Calculations on an O atom (bonded to 1 In and 2 Ga; 2.94 Å from the defect) at an O vacancy (charge 0; the missing O was bonded to 3 In and 1 Ga; nearest metals Ga at 1.6 Å, In at 2.0 Å, In at 2.3 Å, In at 2.7 Å and Ga at 3.4 Å) in amorphous In-Ga oxide (In:Ga = 3:1) with DFT (r2SCAN) (remark: such values missed their lab check; a learned potential made the glass; it may ionize in a larger cell) yield a ¹⁷O NMR quadrupolar coupling parameter C_Q of 5.32 MHz and a quadrupole asymmetry parameter η of 0.49.